Relaxed structures from a DFT study of these cases:
- MoCl5 adsorbed on a full inhibitor layer of butylsilane (bound by SiH3(nBu) → SiC4H11* + ½ H2; 5.6 per nm²) on bare TiN(100)
- the reaction MoCl5 → MoCl4* + Cl* at a full inhibitor layer of butylsilane (bound by SiH3(nBu) → SiC4H11* + ½ H2; 5.6 per nm²) on bare TiN(100)
- the reaction [C4H10Si]H* + MoCl5 → [C4H10Si]MoCl4* + HCl at a full inhibitor layer of butylsilane (bound by SiH3(nBu) → SiC4H11* + ½ H2; 5.6 per nm²) on bare TiN(100)
- MoCl5 adsorbed on a full inhibitor layer of butylsilane (bound by SiH3(nBu) → SiC4H11* + ½ H2; 5.6 per nm²), less one molecule per cell, on bare TiN(100)
- the reaction [C4H10Si]H* + MoCl5 → [C4H10Si]MoCl4* + HCl at a full inhibitor layer of butylsilane (bound by SiH3(nBu) → SiC4H11* + ½ H2; 5.6 per nm²), less one molecule per cell, on bare TiN(100)

They can include metastable forms and reference structures, such as a clean host or a free molecule. Learned potentials proposed many of the starting structures, and made any amorphous part.

A slab (C40H110N80Si10Ti80), relaxed in r2SCAN+rVV10 with the first 80 atoms held:
320
Lattice="13.3585 0 0 0 13.3585 0 0 0 27.5" pbc="T T F"
N 0 0 6
N 6.679 0 6
Ti 4.676 0.668 6
Ti 11.355 0.668 6
N 2.672 1.336 6
N 9.351 1.336 6
Ti 0.668 2.004 6
Ti 7.347 2.004 6
N 5.343 2.672 6
N 12.023 2.672 6
Ti 3.34 3.34 6
Ti 10.019 3.34 6
N 1.336 4.008 6
N 8.015 4.008 6
Ti 6.011 4.676 6
Ti 12.691 4.676 6
N 4.008 5.343 6
N 10.687 5.343 6
Ti 2.004 6.011 6
Ti 8.683 6.011 6
N 0 6.679 6
N 6.679 6.679 6
Ti 4.676 7.347 6
Ti 11.355 7.347 6
N 2.672 8.015 6
N 9.351 8.015 6
Ti 0.668 8.683 6
Ti 7.347 8.683 6
N 5.343 9.351 6
N 12.023 9.351 6
Ti 3.34 10.019 6
Ti 10.019 10.019 6
N 1.336 10.687 6
N 8.015 10.687 6
Ti 6.011 11.355 6
Ti 12.691 11.355 6
N 4.008 12.023 6
N 10.687 12.023 6
Ti 2.004 12.691 6
Ti 8.683 12.691 6
Ti 0 0 8.112
Ti 6.679 0 8.112
N 4.676 0.668 8.112
N 11.355 0.668 8.112
Ti 2.672 1.336 8.112
Ti 9.351 1.336 8.112
N 0.668 2.004 8.112
N 7.347 2.004 8.112
Ti 5.343 2.672 8.112
Ti 12.023 2.672 8.112
N 3.34 3.34 8.112
N 10.019 3.34 8.112
Ti 1.336 4.008 8.112
Ti 8.015 4.008 8.112
N 6.011 4.676 8.112
N 12.691 4.676 8.112
Ti 4.008 5.343 8.112
Ti 10.687 5.343 8.112
N 2.004 6.011 8.112
N 8.683 6.011 8.112
Ti 0 6.679 8.112
Ti 6.679 6.679 8.112
N 4.676 7.347 8.112
N 11.355 7.347 8.112
Ti 2.672 8.015 8.112
Ti 9.351 8.015 8.112
N 0.668 8.683 8.112
N 7.347 8.683 8.112
Ti 5.343 9.351 8.112
Ti 12.023 9.351 8.112
N 3.34 10.019 8.112
N 10.019 10.019 8.112
Ti 1.336 10.687 8.112
Ti 8.015 10.687 8.112
N 6.011 11.355 8.112
N 12.691 11.355 8.112
Ti 4.008 12.023 8.112
Ti 10.687 12.023 8.112
N 2.004 12.691 8.112
N 8.683 12.691 8.112
N 6.676 0.011 10.245
Ti 4.67 0.676 10.241
Ti 11.355 0.678 10.244
N 2.668 1.347 10.245
Ti 0.663 2.012 10.241
Ti 7.348 2.014 10.244
N 12.019 2.683 10.245
Ti 3.34 3.35 10.244
Ti 10.014 3.348 10.241
N 8.011 4.019 10.245
Ti 6.006 4.683 10.241
Ti 12.691 4.686 10.244
N 4.004 5.354 10.245
Ti 1.998 6.019 10.241
Ti 8.684 6.021 10.244
N 13.355 6.69 10.245
Ti 4.676 7.357 10.244
Ti 11.349 7.355 10.241
N 9.347 8.026 10.245
Ti 0.669 8.693 10.244
Ti 7.342 8.691 10.241
N 5.34 9.362 10.245
Ti 3.334 10.027 10.241
Ti 10.02 10.029 10.244
N 1.332 10.698 10.245
Ti 6.012 11.365 10.244
Ti 12.685 11.363 10.241
N 10.683 12.034 10.245
Ti 2.004 12.701 10.244
Ti 8.678 12.699 10.241
N 0.001 0.001 10.255
N 9.352 1.337 10.255
N 5.344 2.673 10.255
N 1.337 4.009 10.255
N 10.688 5.344 10.255
N 6.68 6.68 10.255
N 2.672 8.016 10.255
N 12.023 9.352 10.255
N 8.016 10.688 10.255
N 4.008 12.024 10.255
Ti 6.666 0.021 12.323
N 4.645 0.657 12.316
N 11.382 0.69 12.328
Ti 2.659 1.357 12.323
N 0.638 1.993 12.316
N 7.374 2.026 12.328
Ti 12.01 2.692 12.323
N 9.989 3.329 12.316
N 3.366 3.362 12.328
Ti 8.002 4.028 12.323
N 5.981 4.665 12.316
N 12.717 4.698 12.328
Ti 3.995 5.364 12.323
N 1.973 6.001 12.316
N 8.71 6.033 12.328
Ti 13.346 6.7 12.323
N 11.324 7.337 12.316
N 4.702 7.369 12.328
Ti 9.338 8.036 12.323
N 0.695 8.705 12.328
N 7.317 8.672 12.316
Ti 5.331 9.372 12.323
N 3.309 10.008 12.316
N 10.046 10.041 12.328
Ti 1.323 10.708 12.323
N 12.66 11.344 12.316
N 6.038 11.377 12.328
Ti 10.674 12.043 12.323
N 2.031 12.713 12.328
N 8.653 12.68 12.316
Ti 13.356 0.014 12.399
Ti 9.348 1.35 12.399
Ti 5.341 2.686 12.399
Ti 1.333 4.021 12.399
Ti 10.684 5.357 12.399
Ti 6.676 6.693 12.399
Ti 2.669 8.029 12.399
Ti 12.02 9.365 12.399
Ti 8.013 10.701 12.399
Ti 4.005 12.037 12.399
H 6.498 0.225 14.261
H 2.491 1.561 14.261
H 11.842 2.897 14.261
H 7.834 4.233 14.262
H 3.826 5.569 14.262
H 13.177 6.905 14.262
H 9.17 8.241 14.262
H 5.162 9.576 14.262
H 1.155 10.912 14.262
H 10.506 12.248 14.261
Si 9.759 0.182 14.751
Si 5.751 1.518 14.751
Si 1.744 2.853 14.751
Si 11.094 4.189 14.751
Si 7.087 5.525 14.751
Si 3.079 6.861 14.751
Si 12.43 8.197 14.751
Si 8.422 9.533 14.751
Si 4.415 10.869 14.751
Si 0.407 12.204 14.751
H 4.57 0.8 15.331
H 0.563 2.136 15.331
H 9.913 3.471 15.331
H 5.906 4.807 15.332
H 1.898 6.144 15.331
H 11.249 7.479 15.331
H 7.241 8.815 15.331
H 3.234 10.151 15.331
H 12.585 11.487 15.331
H 8.577 12.823 15.331
H 11.711 1.256 15.854
H 7.703 2.593 15.853
H 3.696 3.928 15.853
H 13.046 5.265 15.853
H 9.039 6.6 15.853
H 5.032 7.936 15.853
H 1.024 9.271 15.854
H 10.375 10.606 15.854
H 6.368 11.943 15.854
H 2.36 13.278 15.854
C 10.9 0.608 16.206
C 6.892 1.944 16.206
C 2.885 3.28 16.206
C 12.236 4.616 16.206
C 8.228 5.952 16.206
C 4.22 7.288 16.206
C 0.212 8.623 16.207
C 9.563 9.959 16.207
C 5.556 11.296 16.206
C 1.548 12.631 16.207
H 7.368 1.005 16.513
H 3.361 2.341 16.513
H 12.712 3.677 16.513
H 8.704 5.013 16.514
H 4.696 6.348 16.514
H 0.688 7.684 16.514
H 10.038 9.019 16.515
H 6.031 10.356 16.514
H 2.023 11.691 16.515
H 11.375 13.027 16.514
H 0.366 0.837 17.128
H 9.716 2.171 17.129
H 5.708 3.506 17.129
H 1.702 4.843 17.128
H 11.05 6.177 17.129
H 7.044 7.515 17.128
H 3.037 8.851 17.128
H 12.388 10.187 17.129
H 8.382 11.525 17.129
H 4.374 12.86 17.128
C 10.211 1.238 17.418
C 6.203 2.574 17.418
C 2.197 3.911 17.417
C 11.547 5.245 17.418
C 7.54 6.583 17.417
C 3.532 7.919 17.417
C 12.882 9.255 17.418
C 8.875 10.591 17.418
C 4.868 11.927 17.417
C 0.86 13.262 17.417
H 9.416 0.571 17.775
H 5.409 1.906 17.775
H 1.402 3.244 17.775
H 10.754 4.577 17.776
H 6.746 5.915 17.777
H 2.738 7.252 17.776
H 12.088 8.588 17.776
H 8.078 9.925 17.774
H 4.072 11.261 17.775
H 0.065 12.596 17.776
H 2.626 0.844 18.191
H 11.976 2.178 18.193
H 7.969 3.515 18.192
H 3.962 4.851 18.191
H 13.311 6.19 18.19
H 9.305 7.527 18.189
H 5.298 8.861 18.19
H 1.29 10.195 18.191
H 10.642 11.526 18.194
H 6.634 12.866 18.192
C 1.83 0.185 18.56
C 11.181 1.519 18.56
C 7.173 2.855 18.56
C 3.166 4.192 18.56
C 12.518 5.529 18.559
C 8.511 6.867 18.559
C 4.502 8.202 18.559
C 0.494 9.536 18.56
C 9.844 10.869 18.561
C 5.837 12.207 18.56
H 11.676 0.584 18.846
H 7.669 1.92 18.846
H 3.661 3.258 18.846
H 13.015 4.595 18.845
H 9.007 5.933 18.846
H 4.998 7.268 18.846
H 0.989 8.602 18.847
H 10.336 9.933 18.848
H 6.331 11.272 18.847
H 2.325 12.61 18.847
H 4.699 0.423 19.532
H 0.691 1.759 19.531
H 10.041 3.091 19.534
H 6.033 4.426 19.534
H 2.026 5.765 19.532
H 11.374 7.098 19.533
H 7.369 8.439 19.53
H 3.362 9.774 19.531
H 12.713 11.109 19.532
H 8.709 12.445 19.533
C 1.176 0.812 19.783
C 10.525 2.143 19.784
C 6.518 3.478 19.784
C 2.511 4.818 19.783
C 11.862 6.152 19.783
C 7.856 7.493 19.782
C 3.848 8.828 19.782
C 13.198 10.162 19.784
C 9.19 11.496 19.784
C 5.182 12.833 19.783
H 0.411 0.154 20.202
H 9.76 1.484 20.202
H 5.753 2.819 20.202
H 1.746 4.159 20.201
H 11.1 5.491 20.203
H 7.092 6.833 20.202
H 3.084 8.169 20.202
H 12.434 9.503 20.203
H 8.422 10.84 20.201
H 4.416 12.175 20.201
H 1.911 1.011 20.566
H 11.26 2.341 20.569
H 7.252 3.676 20.569
H 3.245 5.016 20.567
H 12.597 6.352 20.567
H 8.59 7.694 20.565
H 4.582 9.028 20.566
H 0.574 10.361 20.567
H 9.924 11.691 20.569
H 5.917 13.031 20.568

A slab (C40Cl5H110MoN80Si10Ti80), relaxed in r2SCAN+rVV10 with the first 80 atoms held:
326
Lattice="13.3585 0 0 0 13.3585 0 0 0 32.5" pbc="T T F"
N 0 0 6
N 6.679 0 6
Ti 4.676 0.668 6
Ti 11.355 0.668 6
N 2.672 1.336 6
N 9.351 1.336 6
Ti 0.668 2.004 6
Ti 7.347 2.004 6
N 5.343 2.672 6
N 12.023 2.672 6
Ti 3.34 3.34 6
Ti 10.019 3.34 6
N 1.336 4.008 6
N 8.015 4.008 6
Ti 6.011 4.676 6
Ti 12.691 4.676 6
N 4.008 5.343 6
N 10.687 5.343 6
Ti 2.004 6.011 6
Ti 8.683 6.011 6
N 0 6.679 6
N 6.679 6.679 6
Ti 4.676 7.347 6
Ti 11.355 7.347 6
N 2.672 8.015 6
N 9.351 8.015 6
Ti 0.668 8.683 6
Ti 7.347 8.683 6
N 5.343 9.351 6
N 12.023 9.351 6
Ti 3.34 10.019 6
Ti 10.019 10.019 6
N 1.336 10.687 6
N 8.015 10.687 6
Ti 6.011 11.355 6
Ti 12.691 11.355 6
N 4.008 12.023 6
N 10.687 12.023 6
Ti 2.004 12.691 6
Ti 8.683 12.691 6
Ti 0 0 8.112
Ti 6.679 0 8.112
N 4.676 0.668 8.112
N 11.355 0.668 8.112
Ti 2.672 1.336 8.112
Ti 9.351 1.336 8.112
N 0.668 2.004 8.112
N 7.347 2.004 8.112
Ti 5.343 2.672 8.112
Ti 12.023 2.672 8.112
N 3.34 3.34 8.112
N 10.019 3.34 8.112
Ti 1.336 4.008 8.112
Ti 8.015 4.008 8.112
N 6.011 4.676 8.112
N 12.691 4.676 8.112
Ti 4.008 5.343 8.112
Ti 10.687 5.343 8.112
N 2.004 6.011 8.112
N 8.683 6.011 8.112
Ti 0 6.679 8.112
Ti 6.679 6.679 8.112
N 4.676 7.347 8.112
N 11.355 7.347 8.112
Ti 2.672 8.015 8.112
Ti 9.351 8.015 8.112
N 0.668 8.683 8.112
N 7.347 8.683 8.112
Ti 5.343 9.351 8.112
Ti 12.023 9.351 8.112
N 3.34 10.019 8.112
N 10.019 10.019 8.112
Ti 1.336 10.687 8.112
Ti 8.015 10.687 8.112
N 6.011 11.355 8.112
N 12.691 11.355 8.112
Ti 4.008 12.023 8.112
Ti 10.687 12.023 8.112
N 2.004 12.691 8.112
N 8.683 12.691 8.112
Ti 4.68 7.343 10.142
N 13.356 0.001 10.241
Ti 4.689 0.674 10.226
Ti 11.354 0.671 10.237
N 2.671 1.343 10.234
N 9.356 1.339 10.247
Ti 0.646 1.983 10.217
Ti 7.35 1.997 10.237
N 5.349 2.675 10.245
N 12.023 2.676 10.241
Ti 10.03 3.346 10.227
Ti 3.36 3.368 10.214
N 8.012 4.016 10.243
Ti 5.995 4.689 10.23
Ti 12.679 4.688 10.232
N 0.003 6.683 10.232
Ti 11.33 7.326 10.215
N 9.346 8.022 10.24
Ti 0.687 8.683 10.236
Ti 7.336 8.683 10.246
N 5.345 9.349 10.243
N 12.019 9.355 10.236
Ti 3.354 10.019 10.221
Ti 9.989 10.035 10.236
N 1.33 10.684 10.225
Ti 12.687 11.387 10.215
N 4.011 12.026 10.223
N 10.683 12.03 10.232
Ti 1.994 12.677 10.219
Ti 8.677 12.699 10.243
N 6.68 13.357 10.242
N 1.335 4.006 10.254
N 10.679 5.339 10.26
N 4.013 5.361 10.286
Ti 2.031 6.005 10.298
Ti 8.683 6.027 10.255
N 6.675 6.681 10.261
N 2.685 8.007 10.268
N 8.009 10.687 10.251
Ti 6.035 11.352 10.272
Ti 2.673 1.351 12.23
Ti 12.02 9.367 12.231
Ti 3.919 12.04 12.247
Ti 6.702 0.12 12.305
N 4.651 0.655 12.298
N 11.387 0.683 12.317
N 0.662 1.984 12.324
N 7.389 2.025 12.333
Ti 12.018 2.672 12.304
N 3.331 3.312 12.322
N 10.004 3.33 12.325
Ti 1.328 3.979 12.3
Ti 8.005 3.999 12.27
N 6.023 4.683 12.327
N 12.7 4.681 12.307
N 2 6.02 12.333
Ti 6.719 6.666 12.333
Ti 13.295 6.702 12.252
N 11.344 7.349 12.341
Ti 9.361 8.029 12.305
Ti 2.611 8.081 12.321
N 7.34 8.665 12.331
Ti 5.345 9.286 12.308
N 3.319 10.032 12.309
N 10.059 10.04 12.324
Ti 1.311 10.69 12.288
N 12.664 11.348 12.295
Ti 10.684 12.059 12.299
N 2.02 12.706 12.315
N 8.666 12.682 12.314
Ti 9.376 1.35 12.385
Ti 5.359 2.667 12.37
Ti 10.672 5.316 12.402
N 8.679 6.027 12.359
N 0.647 8.693 12.355
Ti 8.101 10.656 12.382
Ti 0.025 13.334 12.381
Ti 3.975 5.236 12.478
N 6.028 11.374 12.584
N 4.673 7.508 13.147
H 5.442 9.642 14.237
H 1.071 10.797 14.245
H 10.531 12.258 14.241
H 6.481 0.242 14.264
H 11.811 2.835 14.322
H 8.107 4.279 14.332
H 2.169 7.634 14.31
H 9.381 8.33 14.291
Si 5.543 11.148 14.271
H 4.156 11.815 14.251
H 6.829 6.374 14.406
H 2.567 1.231 14.486
Mo 2.151 5.948 14.501
H 11.984 9.177 14.56
Si 9.792 0.191 14.738
Si 5.79 1.575 14.75
Cl 1.092 3.668 14.833
Cl 13.136 6.581 14.782
Si 4.006 7.504 14.797
Si 8.585 9.598 14.78
Si 0.356 12.086 14.761
Si 11 4.041 14.917
Cl 4.164 4.645 14.85
Si 7.504 5.316 15.223
H 4.6 0.882 15.348
H 9.791 3.231 15.299
H 12.498 11.378 15.278
H 8.626 12.812 15.318
Cl 3.212 9.456 15.43
H 7.548 8.78 15.49
Si 1.808 1.829 15.616
Si 12.247 8.28 15.714
H 0.481 1.234 15.784
H 9.28 6.864 15.893
H 10.533 10.766 15.856
H 7.04 12.176 15.92
H 11.741 1.128 15.98
H 7.76 2.518 15.957
H 6.488 4.591 15.99
H 6.039 7.941 15.993
C 6.203 11.479 15.993
H 11.068 7.517 16.138
C 9.747 10.098 16.223
H 2.299 12.867 16.23
C 10.899 0.487 16.263
C 6.921 1.879 16.257
C 5.152 7.374 16.293
H 6.631 10.517 16.293
C 8.71 6.087 16.405
H 5.454 6.332 16.38
C 1.413 12.223 16.368
H 7.38 0.917 16.511
H 12.917 4.61 16.473
H 10.224 9.162 16.537
H 1.856 11.232 16.507
H 11.332 12.87 16.513
C 11.963 4.106 16.61
H 9.414 5.296 16.666
H 12.212 3.056 16.811
H 0.965 8.944 16.774
H 4.765 12.878 16.819
H 3.531 2.944 16.869
Cl 2.021 6.044 16.954
C 2.77 2.208 17.143
C 13.271 8.971 17.076
H 12.993 10.029 17.139
C 5.236 11.93 17.095
H 4.431 11.199 17.22
H 9.836 2.063 17.293
H 5.646 3.33 17.273
H 8.681 11.657 17.273
H 3.314 1.301 17.429
H 7.375 7.444 17.425
C 10.203 1.053 17.5
C 6.248 2.444 17.51
C 9.116 10.678 17.485
H 0.228 0.234 17.579
H 3.584 8.15 17.596
H 9.312 0.454 17.73
H 11.165 5.775 17.714
C 8.05 6.626 17.681
C 4.631 7.856 17.666
C 0.674 12.597 17.652
H 8.291 10.035 17.813
H 13.178 11.922 17.788
H 5.544 1.706 17.911
C 11.361 4.711 17.876
H 1.429 3.658 17.996
H 5.174 8.761 17.97
H 10.394 4.252 18.123
H 7.424 5.842 18.122
H 7.979 3.523 18.176
C 1.93 2.738 18.306
H 4.424 5.836 18.35
H 9.695 7.868 18.282
H 10.951 11.442 18.295
H 6.802 12.819 18.272
H 0.073 7.251 18.368
C 13.074 8.282 18.429
C 5.988 12.097 18.415
H 12.017 1.641 18.48
H 1.145 2.022 18.573
C 7.255 2.811 18.594
C 10.112 10.822 18.632
C 11.107 1.084 18.73
C 9.022 7.133 18.739
H 12.008 8.234 18.683
H 6.472 11.149 18.672
H 13.251 5.055 18.815
C 4.741 6.799 18.765
H 2.407 13.204 18.765
H 7.833 1.921 18.856
H 10.538 9.841 18.872
C 1.556 12.528 18.892
H 11.439 0.067 18.961
H 1.985 11.522 18.965
C 12.299 4.582 19.075
H 9.651 6.314 19.087
H 5.78 6.685 19.077
H 12.528 3.526 19.245
H 3.611 3.693 19.228
H 1.525 9.071 19.258
H 4.641 0.149 19.369
C 2.794 3.028 19.527
C 0.465 9.02 19.531
H 6.051 4.303 19.613
H 7.639 8.56 19.621
H 0.107 10.055 19.569
C 5.113 12.544 19.576
H 2.822 7.136 19.69
H 9.041 12.4 19.656
H 10.111 2.715 19.759
C 6.618 3.398 19.846
H 4.317 11.821 19.772
H 3.266 2.095 19.863
C 8.31 7.754 19.932
C 9.485 11.427 19.88
C 10.461 1.701 19.963
C 3.877 7.129 19.972
H 0.425 0.535 20.147
H 11.599 6.272 20.245
C 0.821 12.875 20.18
H 9.599 1.118 20.295
H 5.926 2.685 20.303
H 8.69 10.785 20.268
H 13.332 12.204 20.346
H 1.622 4.635 20.377
C 11.755 5.197 20.357
H 4.123 8.115 20.379
H 7.707 7.01 20.459
H 5.7 12.655 20.49
H 7.372 3.657 20.593
H 10.798 4.75 20.641
H 9.023 8.17 20.649
C 2.015 3.66 20.672
H 10.219 11.57 20.675
H 11.165 1.753 20.797
H 4.007 6.398 20.773
H 0.659 7.335 20.882
C 0.31 8.371 20.898
H 1.169 3.034 20.968
H 1.479 12.801 21.048
H 12.447 5.05 21.189
H 12.621 8.36 21.211
H 2.647 3.806 21.55
H 0.882 8.905 21.659

A slab (C40H110N80Si10Ti80), relaxed in r2SCAN+rVV10 with the first 80 atoms held:
320
Lattice="13.3585 0 0 0 13.3585 0 0 0 27.5" pbc="T T F"
N 0 0 6
N 6.679 0 6
Ti 4.676 0.668 6
Ti 11.355 0.668 6
N 2.672 1.336 6
N 9.351 1.336 6
Ti 0.668 2.004 6
Ti 7.347 2.004 6
N 5.343 2.672 6
N 12.023 2.672 6
Ti 3.34 3.34 6
Ti 10.019 3.34 6
N 1.336 4.008 6
N 8.015 4.008 6
Ti 6.011 4.676 6
Ti 12.691 4.676 6
N 4.008 5.343 6
N 10.687 5.343 6
Ti 2.004 6.011 6
Ti 8.683 6.011 6
N 0 6.679 6
N 6.679 6.679 6
Ti 4.676 7.347 6
Ti 11.355 7.347 6
N 2.672 8.015 6
N 9.351 8.015 6
Ti 0.668 8.683 6
Ti 7.347 8.683 6
N 5.343 9.351 6
N 12.023 9.351 6
Ti 3.34 10.019 6
Ti 10.019 10.019 6
N 1.336 10.687 6
N 8.015 10.687 6
Ti 6.011 11.355 6
Ti 12.691 11.355 6
N 4.008 12.023 6
N 10.687 12.023 6
Ti 2.004 12.691 6
Ti 8.683 12.691 6
Ti 0 0 8.112
Ti 6.679 0 8.112
N 4.676 0.668 8.112
N 11.355 0.668 8.112
Ti 2.672 1.336 8.112
Ti 9.351 1.336 8.112
N 0.668 2.004 8.112
N 7.347 2.004 8.112
Ti 5.343 2.672 8.112
Ti 12.023 2.672 8.112
N 3.34 3.34 8.112
N 10.019 3.34 8.112
Ti 1.336 4.008 8.112
Ti 8.015 4.008 8.112
N 6.011 4.676 8.112
N 12.691 4.676 8.112
Ti 4.008 5.343 8.112
Ti 10.687 5.343 8.112
N 2.004 6.011 8.112
N 8.683 6.011 8.112
Ti 0 6.679 8.112
Ti 6.679 6.679 8.112
N 4.676 7.347 8.112
N 11.355 7.347 8.112
Ti 2.672 8.015 8.112
Ti 9.351 8.015 8.112
N 0.668 8.683 8.112
N 7.347 8.683 8.112
Ti 5.343 9.351 8.112
Ti 12.023 9.351 8.112
N 3.34 10.019 8.112
N 10.019 10.019 8.112
Ti 1.336 10.687 8.112
Ti 8.015 10.687 8.112
N 6.011 11.355 8.112
N 12.691 11.355 8.112
Ti 4.008 12.023 8.112
Ti 10.687 12.023 8.112
N 2.004 12.691 8.112
N 8.683 12.691 8.112
N 13.355 0.007 10.242
Ti 4.681 0.687 10.238
Ti 11.358 0.673 10.238
N 2.67 1.346 10.235
N 9.359 1.332 10.249
Ti 0.659 2.015 10.235
Ti 7.355 1.991 10.238
N 5.35 2.671 10.239
N 12.025 2.681 10.241
Ti 3.34 3.347 10.23
Ti 10.028 3.341 10.233
N 1.337 4.008 10.246
N 8.021 4.008 10.229
Ti 6.008 4.661 10.232
Ti 12.694 4.692 10.237
N 4.004 5.35 10.239
Ti 1.989 6.018 10.239
Ti 8.694 6.02 10.239
N 6.677 6.677 10.241
N 13.353 6.689 10.247
Ti 11.36 7.328 10.228
N 2.674 8.014 10.246
N 9.355 8.017 10.233
Ti 0.657 8.68 10.22
Ti 7.341 8.692 10.24
N 5.337 9.355 10.237
N 12.014 9.355 10.233
Ti 3.33 10.023 10.235
Ti 10.002 10.026 10.249
N 1.327 10.696 10.232
Ti 12.686 11.37 10.227
N 4.005 12.034 10.235
N 10.686 12.028 10.24
Ti 1.994 12.711 10.224
Ti 8.678 12.692 10.247
N 10.69 5.335 10.253
Ti 4.676 7.361 10.303
N 8.013 10.687 10.263
Ti 6.026 11.343 10.303
N 6.676 13.353 10.253
Ti 6.706 0.107 12.323
N 4.651 0.666 12.311
N 11.392 0.685 12.317
Ti 2.665 1.398 12.306
N 0.642 1.997 12.313
N 7.39 2.019 12.334
Ti 12.022 2.683 12.314
N 10.007 3.321 12.313
N 3.371 3.353 12.322
Ti 8.01 3.993 12.266
N 12.723 4.694 12.333
Ti 4.01 5.275 12.281
N 1.973 6.006 12.323
Ti 6.758 6.641 12.271
N 11.324 7.33 12.299
Ti 9.362 8.013 12.303
Ti 2.564 8.085 12.312
N 0.667 8.721 12.325
N 7.331 8.659 12.32
Ti 5.335 9.323 12.28
Ti 12.017 9.347 12.3
N 3.318 10.043 12.332
N 10.055 10.03 12.338
Ti 1.302 10.709 12.301
N 12.666 11.35 12.303
Ti 3.909 12.066 12.26
Ti 10.697 12.054 12.314
N 2.018 12.722 12.314
N 8.667 12.675 12.326
Ti 0.025 0.003 12.39
Ti 9.382 1.342 12.394
Ti 5.352 2.675 12.374
Ti 1.326 4.032 12.383
N 6.016 4.673 12.36
Ti 10.681 5.334 12.397
N 8.706 6.007 12.352
Ti 13.345 6.684 12.399
Ti 8.114 10.641 12.413
N 4.69 7.335 12.561
N 6.021 11.372 12.651
Si 3.853 7.195 14.235
H 9.312 8.144 14.25
H 11.983 9.062 14.228
H 1.192 10.895 14.245
H 6.475 0.287 14.279
H 2.518 1.595 14.269
H 11.872 2.881 14.262
H 7.992 4.203 14.3
H 3.798 5.633 14.256
H 6.954 6.51 14.31
H 5.148 9.654 14.302
Si 5.498 11.143 14.315
H 4.118 11.814 14.332
H 10.57 12.264 14.261
Si 1.787 2.907 14.719
Si 12.698 7.753 14.736
Si 0.489 12.214 14.747
Si 9.868 0.222 14.752
Si 5.76 1.61 14.759
Si 11.118 4.154 14.781
Si 8.653 9.472 14.766
Si 7.259 5.254 15.079
H 9.945 3.397 15.344
H 4.569 0.923 15.357
H 0.641 2.213 15.386
H 11.487 7.201 15.436
H 12.697 11.513 15.407
H 8.716 12.878 15.402
H 5.957 4.676 15.459
H 7.569 8.73 15.503
H 3.921 3.764 15.644
H 5.788 8.007 15.605
H 10.71 10.516 15.718
H 2.576 13.135 15.744
C 4.831 7.524 15.825
H 1.448 8.511 15.836
H 7.168 12.104 15.818
H 11.827 1.271 15.909
H 7.761 2.559 15.946
H 13.058 5.128 16.034
H 0.159 9.678 15.95
C 6.299 11.459 15.972
C 2.985 3.416 16.101
H 9.194 6.314 16.09
C 0.384 8.614 16.071
C 9.926 9.867 16.124
C 1.727 12.57 16.149
C 11.021 0.595 16.217
C 6.907 1.941 16.252
C 12.235 4.453 16.303
H 5.062 6.543 16.254
H 6.699 10.485 16.272
H 10.418 8.915 16.359
H 7.349 0.976 16.524
H 12.703 3.481 16.505
C 8.363 5.722 16.498
H 3.774 9.319 16.46
H 2.127 11.601 16.48
H 11.504 13.003 16.475
H 3.24 2.5 16.648
H 2.244 5.405 16.568
H 5.032 12.988 16.847
H 8.809 4.788 16.858
C 4.061 8.341 16.872
H 0.718 0.912 17.021
C 2.456 4.457 17.086
H 3.118 7.839 17.117
C 5.435 12.008 17.114
H 9.868 2.117 17.236
H 8.916 11.445 17.206
H 5.806 3.52 17.253
H 7.274 7.406 17.291
H 4.568 11.362 17.29
C 1.147 13.318 17.348
H 11.171 5.955 17.441
C 9.37 10.47 17.41
C 10.317 1.142 17.458
C 6.228 2.538 17.485
H 1.493 4.123 17.487
C 0.114 8.232 17.524
C 11.558 4.941 17.583
H 9.483 0.483 17.733
C 7.69 6.462 17.652
H 12.398 8.073 17.69
H 5.368 1.917 17.767
H 10.69 4.31 17.809
H 0.595 7.277 17.76
H 8.566 9.834 17.806
H 0.316 12.746 17.78
H 4.341 5.147 17.865
H 5.799 9.073 17.891
H 3.069 0.685 17.964
H 6.842 5.873 18.025
C 4.882 8.527 18.145
H 11.236 11.282 18.087
C 3.412 4.707 18.25
H 7.154 12.729 18.173
H 1.667 9.494 18.29
H 0.091 10.243 18.261
C 2.186 0.23 18.43
H 12.114 1.898 18.353
H 8.029 3.28 18.392
H 9.48 7.349 18.43
C 6.265 12.124 18.393
H 0.044 5.479 18.532
H 5.211 7.544 18.496
C 0.609 9.304 18.489
C 10.437 10.645 18.486
C 11.258 1.281 18.65
C 7.164 2.67 18.681
H 3.697 3.741 18.68
H 10.901 9.673 18.693
H 6.646 11.134 18.67
C 12.494 4.931 18.789
C 8.641 6.751 18.806
H 2.529 12.633 18.844
H 11.672 0.297 18.895
H 7.569 1.684 18.933
H 2.516 6.559 18.94
H 12.811 3.901 18.992
H 3.762 10.205 18.959
H 1.392 2.113 19.145
H 9.075 5.81 19.16
H 5.139 0.368 19.327
C 2.839 5.597 19.343
C 4.158 9.239 19.277
C 1.676 1.134 19.543
H 7.557 8.437 19.637
H 3.319 8.646 19.645
H 9.427 12.217 19.583
C 5.521 12.734 19.572
H 10.167 2.862 19.656
H 6.122 4.286 19.689
H 1.97 5.129 19.812
C 9.887 11.243 19.773
C 10.591 1.879 19.88
C 6.495 3.282 19.905
H 11.574 6.572 19.863
H 4.671 12.12 19.872
H 0.791 0.709 20.025
C 11.881 5.539 20.043
C 7.966 7.476 19.961
C 0.405 8.948 19.954
H 3.575 5.794 20.126
H 4.832 9.417 20.118
H 9.774 1.245 20.235
H 5.641 2.68 20.229
H 0.877 7.992 20.199
H 12.701 8.854 20.191
H 9.121 10.597 20.209
H 2.433 1.293 20.314
H 10.998 4.982 20.367
H 7.139 6.886 20.366
H 6.181 12.835 20.437
H 10.67 11.386 20.521
H 0.826 9.708 20.617
H 11.299 2.002 20.703
H 7.189 3.356 20.744
H 8.667 7.67 20.775
H 12.592 5.543 20.872
